Computed values

As<sub>2</sub>CaP<sub>2</sub>Pd<sub>2</sub> in No. 71 by HSE06 (remark: doubtful: the cell and its end members may not have kept one structure) -> enthalpy of mixing ΔH<sub>mix</sub> from the I4/mmm end members CaPd<sub>2</sub>P<sub>4</sub> and CaPd<sub>2</sub>As<sub>4</sub> 29.14 meV atom⁻¹
AsCaP<sub>3</sub>Pd<sub>2</sub> in No. 44 by PET-MAD-S 1.6 (machine-learned potential) (remark: doubtful: the cell and its end members may not have kept one structure) -> enthalpy of mixing ΔH<sub>mix</sub> from the I4/mmm end members CaPd<sub>2</sub>P<sub>4</sub> and CaPd<sub>2</sub>As<sub>4</sub> 17.07 meV atom⁻¹